Ca6SiGeN2 (#225) by DFT (PBEsol) -> ν_VRH 0.224, polycrystalline longitudinal sound velocity 6.372 km/s, S-wave velocity of the polycrystalline material 3.798 km/s, elastic-constant Debye temperature TD 450.8 K